Calculated properties

We ran DFT (r2SCAN) on an O vacancy near the interface of orthorhombic HfO2(100) on amorphous SiO2 (0.7 Å into the orthorhombic HfO2 from interface 1, total charge +2, reaction: H in the O vacancy + H on a nearby anion → the vacancy + H2) (remark: one path at one site in one model; not checked against measurements) and found that its forward barrier is 1.03 eV, its reverse barrier is 0.25 eV and its reaction energy (final less initial state) is 0.78 eV.

We ran rev-vdW-DF2 on the band of the rock of CH3 bonded to C (mixed with the rock of CH2 bonded to C and O; the highest in wavenumber of 3 such; one mode per cell) at the reacting site after the step O-H* + SiMe3(OEt) → O-SiMe2(OEt)* + CH4 on α-cristobalite SiO2(101) with 4.9 single silanols per nm² (1.6 nm² cell) (remark: not checked against measurements; the product may have lower forms) and found that its infrared intensity (per cell, field normal to the surface) is 0.0 km/mol.

We ran harmonic transition-state theory on optB88-vdW//rev-vdW-DF2 on SiH₃CH₃* → CH₃* + SiH₃* on silicon-terminated tetragonal WSi₂(112) with 18.5 preadsorbed W/nm² (slab cell with a surface area of 1.24 nm²) (remark: the same calculation in rev-vdW-DF2 missed its lab check on clean surfaces' barriers; the layer is metastable; only an estimate, as no saddle converged; further bonds break past the saddle) and found that its log10 of the reaction probability per collision from the gas (300 °C) is 0.0.

We ran r²SCAN with a full core hole on an O atom (neighbours Ga at 1.91 Å (which has 4 O), Ga at 2.06 Å (5 O), In at 2.24 Å (6 O), In at 2.30 Å (5 O); 2.44 Å from the defect) at an O vacancy (charge 0; the missing O was bonded to 2 In and 1 Ga; nearest metals In at 1.9 Å, In at 2.1 Å, Ga at 2.1 Å, In at 3.4 Å and In at 3.5 Å) in amorphous In-Ga mixed oxide with a molar In-to-Ga ratio of 3:1 (1 eV line broadening, absolute energy scale set by the measured peak of ZnO) (remark: such values missed their lab check; a learned potential made the glass; it may ionize in a larger cell) and found that its onset of the O K-edge absorption (where the cross-section reaches 0.25 Mb) is 531.45 eV, its centroid of the O K-edge absorption (over 528 to 548 eV) is 538.48 eV, its peak energy of the O K-edge absorption (1st of 5 peaks) is 533.3 eV, its peak energy of the O K-edge absorption (2nd of 5 peaks) is 536.4 eV, its peak energy of the O K-edge absorption (3rd of 5 peaks) is 539.5 eV and its peak energy of the O K-edge absorption (4th of 5 peaks) is 542.4 eV.

We ran hybrid DFT (HSE06) on nitrogen on the oxygen site complexed with an oxygen vacancy defect (N_{O}–Vac_{O}) in cubic yttrium oxide (space group No. 206) (charge +2, spin 1/2, about C1 symmetry, nucleus: O with 4 Y at 2.24 to 2.34 Å, 2.89 Å from the atom with the most spin) and found that its net p spin on the atom (in its PAW sphere) is 0.027 electrons.

We ran BEEF-vdW on rev-vdW-DF2 geometries on an ordered monolayer of the phosphonic acid C7H9O3P (R-PO(OH)2 → RPO3H* + ½ H2, R = benzyl) on (111) face of bare nickel (3.21 molecules/nm², 1 per cell) (remark: this kind of calculation missed its lab check; such changes were mostly too negative) and found that its change in work function on coating is -1.32 eV.

When S on O's site next to W on Hf's site in monoclinic HfO2 (space group P21/c) (charge +2, on the O site with 3 Hf at 2.04 to 2.14 Å, atom: W with 6 O at 1.87 to 2.17 Å and 1 S at 2.28 Å, part of the defect) is calculated with HSE06 ΔSCF on r²SCAN geometries (remark: such values missed their lab check, which had only other elements), the core-level W 4f binding-energy shift (relative to W on Hf's site at charge +2) is -0.63 eV.

When the aqueous cleavage of the Si-O bond of SiF-O at a bridgehead of the cage Si(OSiH2O)3SiH (a cluster model of SiO2) by HF2⁻ (microsolvated by 3 extra waters, 1 mol/L etchant, associative route) is calculated with LC-ωPBE-D3(BJ)/SMD//B3LYP-D4 (remark: this method missed its lab check), the Gibbs energy barrier at 25 °C (largest rise from the reactants or any minimum reached first) is 51.7 kJ/mol and the log10 of the Eyring rate per bond in s⁻¹ (25 °C, 1 mol/L of etchant) is 3.7.

We ran a mean-field microkinetic model on rev-vdW-DF2 (worse than guessing on published processes) on thermal Mo ALD on Mo(111) with [MoO₂(acac)2] as precursor and O₂ as co-reactant (doses: 10 Pa for 2 s then 100 Pa for 10 s, with 5 s purges, acac: acetylacetonate) (remark: this model missed its lab check; the precursor already loosens a ligand as it lands; the model has no sink for the precursor's carbon, so any that stays limits growth; saturation is unsure, as dense layers rebuild the surface; no growth of Mo, with solid MoO2 favoured; that may be false, as this functional puts deposition too far uphill) and found that its net Mo growth per cycle (100 °C) is 0.00 atoms/nm².

When the gas-phase silylation ScBr3 + Si2Cl6 → Sc(SiCl3)Br2 + SiBrCl3 is calculated with CCSD(T)//ωB97X-D3(BJ) (remark: not checked against measurements; an atom bridges the metal and another atom in the product), the reaction enthalpy at 298 K is 63.4 kJ/mol.

When sodium on the gallium site (Na_{Ga}) in wurtzite gallium nitride (space group No. 186) (charge -2, C3v symmetry, local vibrational mode: the 2nd highest of 7, mostly of atoms other than the defect's Na) is calculated with DFT (r2SCAN) (remark: may lie within the host's longitudinal optical band), the harmonic wavenumber is 771 cm-1.

When Ti2AlC (space group P63/mmc) (MAX-phase structure, in tension along [0001], other stresses relaxed) is calculated with DFT (r2SCAN) (remark: not checked against measurements), the engineering tensile strain at the peak stress is 22.5 %.

When the reaction Ir(hfac)(CO)2(g) + 10 O3(g) + 5/2 H2(g) → Ir(s) + 7 CO2(g) + 10 O2(g) + 6 HF(g) (hfac: hexafluoroacetylacetonate) is calculated with ωB97M-V with measured sublimation enthalpies (remark: this method missed its lab check), the reaction enthalpy at 298 K is -44.21 eV.

We ran rev-vdW-DF2 on the splitting of surface-bound H₂O into surface-bound OH and H on the Al/Rh-terminated (110) face of RhAl already carrying 3.0 AlCl adsorbates per square nanometer (slab cell with a surface area of 1.01 nm²) (remark: the search may have missed a lower arrangement of the layer) and found that its O-H distance in the transition state (breaking bond) is 1.37 Å, its magnitude of the transition state's imaginary frequency (rigid slab) is 1068 cm-1, its net Bader charge on the adsorbate in the transition state is -0.54 e and its zero-point correction to the forward barrier is -0.18 eV.

When a free-standing (100) slab, 0.73 nm thick, of PtAl (space group No. 198) (6-atomic-layer slab, both sides Al/Pt-terminated and cleaved 0.92 Å above the next Al/Pt plane, top side covered by an ordered H overlayer (4.2 atoms nm⁻²), at 300 K, current parallel to the more conductive in-plane <100> axis) is calculated with DFT (r2SCAN) (remark: not checked against measurements), the ballistic conductance per width (Fermi level shifted by -0.2 eV) is 5.08 G₀/nm, the ballistic conductance per width (Fermi level shifted by -0.1 eV) is 4.12 G₀/nm, the ballistic conductance per width (Fermi level shifted by +0.1 eV) is 3.59 G₀/nm and the ballistic conductance per width (Fermi level shifted by +0.2 eV) is 3.45 G₀/nm.

When a C atom (in C14H17Ru; bonded to 2 H and C, and to 2 Ru of the surface) of the adsorbed product of the step Ru(EtCp)2 → C14H17Ru* + H* (Ru(EtCp)2 dissociates at a C-H bond of an ethyl's CH3) on (2×2)-O_hcp/Ru(0001) at θ_O = 0.25 (at a coverage of 0.99/nm²) is calculated with PBEsol ΔSCF on r²SCAN+rVV10 geometries (remark: not checked against measurements; the product may have lower forms), the core-level C 1s binding-energy shift (relative to C bonded to H, 2 C and Ru in gaseous Ru(EtCp)2, the lower in binding energy of 2 such, after adding the adsorbate-free surface's work function) is -0.92 eV.

We ran r²SCAN+rVV10//rev-vdW-DF2 on the formation of adsorbed Cp and SiI₃ from adsorbed cyclo[CH(SiI₃)CHCHCHCH] on silicon-terminated hexagonal MoSi₂(101̄1) (remark: not checked against measurements; the surface itself rearranges; an adsorbate has partly split) and found that its reaction energy (each species adsorbed separately) is -0.39 eV.

When substitutional Mn on Si sites at the MoSi₂(110)/TaN(0001) interface (tetragonal MoSi₂, Ta-terminated WC-type TaN) (solute coverage 1 atom per 0.71 nm², 4:9 coincidence cell, 0.1° rotation, TaN strained 2.8% and 2.5%) is calculated with DFT-PBEsol (remark: the same calculation in r2SCAN missed its lab check; an idealized interface, with no sites tried inside the TaN; the conductor would break within itself first), the Rice-Wang change in the work of separation per solute atom (negative if embrittling) (solute on the TaN fracture surface) is 1.52 eV.

When the reaction Si* + F* + Hdmae(g) → Si(dmae)* + HF(g) (dmae = 2-dimethylaminoethoxide) at a top Si atom (originally bonded to 3 N and 1 F) on β-phase Si₃N₄(0001) with surface densities of 6.0 nm⁻² for fluorine and 6.0 nm⁻² for NH (1.50 nm² slab cell) is calculated with HSE06-D3(BJ)//r²SCAN+rVV10 (remark: not checked against measurements), the reaction energy of the ligand's uptake is 0.01 eV.

When a Ga atom (bonded to 4 O at 1.80 to 1.89 Å) (the higher in coupling of 2 such) in amorphous form of Ga₂O₃ (defect-free, melt-quenched sample 7) is calculated with HSE06 on r²SCAN geometries (remark: such values missed their lab check; a learned potential made the glass; the sign means little, as η is near 1), the quadrupole coupling C_Q of ⁷¹Ga is 19.9 MHz.

We ran DFT (r2SCAN) on an O atom (bonded to 1 Ga and 2 Zn; 2.67 Å from the defect) at an O vacancy (charge +2; the missing O was bonded to 4 Zn; nearest metals Zn at 2.3 Å, Zn at 2.4 Å, Zn at 2.4 Å, Zn at 3.3 Å and Zn at 3.4 Å) in amorphous InGaZnO4 (remark: such values missed their lab check; a learned potential made the glass) and found that its quadrupole coupling C_Q of ¹⁷O is 5.41 MHz and its field-gradient asymmetry η is 0.86.

We ran HSE06 ΔSCF on an O atom (bonded to 1 O at 1.45 Å and 2 Al at 1.93 to 1.99 Å; 2.8 Å from the defect's centre; 2.2 Å into the amorphous Al2O3 from the interface) at interstitial O (charge 0; 1.4 Å into the amorphous Al2O3 from the interface) in a stack of amorphous Al₂O₃/amorphous InGaZn₄O₇ heterostructure (remark: atoms' shifts narrowly missed their lab check; one small model of the interface; includes a wider rearrangement of the stack; atoms move off their sites) and found that its core-level O 1s binding-energy shift (relative to the mean line inside the amorphous Al2O3 without the defect) is 2.25 eV.

We ran DD-r²SCAN on hafnium on the aluminum site complexed with a hydrogen interstitial (Hf_{Al}–Hᵢ) in θ-alumina (lowest-energy structure taken separately for each charge) (remark: not checked against measurements) and found that its relaxation volume (charge -1, Fermi level at the valence band top) is 15.4 Å³ and its relaxation volume (charge -1, Fermi level at the conduction band bottom) is 8.1 Å³.

When an ordered monolayer of the thiol C6H5F9S (R-SH → RS* + ½ H2, R = 1H,1H,2H,2H-perfluorohexyl) on bare (110) surface of RuAl (2.28 molecules/nm², 2 per cell) is calculated with BEEF-vdW on rev-vdW-DF2 geometries (remark: not checked against measurements; r2SCAN+rVV10's magnetism here may be an artefact), the reaction energy per molecule (from the uncoated surface and the gas, negative if favourable) is -2.18 eV and the work function of the uncoated surface is 4.92 eV.